DFT results

crystal, system, theory, remark, result
V_O with added N near the a-HfO2/a-SiO2 interface, 2.7 Å into the amorphous HfO2 from interface 1, DFT-r2SCAN, one site in one model; the glass itself may hold the carrier; the defect moves or rebonds away from this site; includes a wider rearrangement of the stack; the same calculation in HSE06 missed its lab check, "ε(+4/+3) − E_VBM, a-HfO2 0.62 eV"
an O vacancy with added N near the interface of amorphous HfO2 on amorphous Al2O3, 0.1 Å into the amorphous Al2O3 from interface 1, TASK, one site in one model; a metastable level in HSE06; includes a wider rearrangement of the stack; the same calculation in HSE06 missed its lab check, "ε(0/-1) − E_VBM, a-HfO2 1.12 eV"
interstitial O near the interface of amorphous HfO2 on amorphous InGaZn4O7, "4.0 Å into the amorphous InGaZn4O7 from interface 2, bonded to 1 O at charge +2, bonded to 4 Zn at charge -2", DFT-HSE06, one site in one model; not converged with the cell's size; this method missed its lab check, "ε(+1/0) − E_VBM, a-HfO2 1.28 eV; conduction band minimum of amorphous HfO2 minus the (+1/0) charge transition level 4.27 eV"